Calculated properties

We ran HISS on Hg on Si's site in α-quartz SiO2 (space group P3221) (net spin 1 μB at charge -1 and 0 μB at charge -2, in a metastable form at charge -1) and found that its total mass-weighted distortion ΔQ (-1/-2) is 5.65 amu^½ Å and its peak atomic displacement for the -1/-2 charge-state pair is 0.66 angstrom.